DFT results

Crystal & Symmetry & Case & Theory & Remark & Result \\
\hline
Li$_3$AgH$_4$Se$_4$ & P2, monoclinic & - & DFT (PBEsol) & - & harmonic average of the effective mass of holes over crystal directions 0.648 m_e \\
SrMg$_2$Sn$_2$ & I4/mmm, tetragonal & - & vdW-DF-cx & doubtful: it includes the strain energy of another functional's geometry & E$_{form}$ -0.5 eV per atom \\
LiCuAl2Se2S2 & P-4 & 2 + 2 superlattice & DFT-LDA & - & calculated E$_g$ 2.1 eV \\
ScNbCN & P-3m1, trigonal & 4 + 4 superlattice & optPBE-vdW & doubtful: it includes the strain energy of another functional's geometry & E$_{form}$ -1.2 eV per atom \\